DFT results

TPSS predicts that In2PAs (Pm) (Pm order with 44% unlike pairs) (remark: doubtful: it includes the strain energy of another functional's geometry) has a formation energy of -0.19 eV per atom.